According to DFT-r2SCAN, a neutral K vacancy in KBiS2 (P-3m1) (36-atom cell, from the pure elements) has a formation enthalpy of 3.24 eV. At the DFT-r2SCAN level, Fe7Zr6 (10-11) (R-3m) (8.5 Å slab) shows a near-Fermi-level density of states (DOS, window half-width ≈ 0.2 eV) of 0.958 states/eV per atom, a near-EF spin polarization of -14.18 % and a highest spin magnetic moment among all atomic sites of 2.659 μ_B. At the DFT-HSE06 level, a Cl substitutional on I (Cl_I) in FeSrO6I (P312) (on 1 of 6 sublattice sites) (remark: not the ground state) shows a calculated largest eigenvalue gap in the neighborhood of the Fermi level of 2.723 eV, a calculated electronic gap between occupied and empty levels of 2.723 eV, a net magnetic moment of the simulation cell (spin only) of 30 μ_B and a highest spin magnetic moment among all atomic sites of 4.167 μ_B. According to DFT-PBEsol, Zn3Au2PdZr3 (P-62m) has a bulk modulus B0 of 134 GPa. According to WC, NiTiP (001) (Pnma) (3.4 Å slab) has a work function φ of 3.28 eV. At the HSE06+D3(BJ) level, InGa7Te3Se5 (P3m1) shows a calculated largest eigenvalue gap in the neighborhood of the Fermi level of 1.105 eV and a calculated electronic gap between occupied and empty levels of 1.105 eV. At the DFT-r2SCAN level, Ag substituting for Bi (9-fold site) in Sr2Bi3 (C2/m) (1 in 15) shows a near-Fermi-level density of states (DOS, window half-width ≈ 0.4 eV) of 0.264 states/eV per atom. According to rVV10, Sn2CdPbS4 (Pm) (remark: doubtful) has a hole effective mass (harmonic mean over directions) of 0.344 mₑ.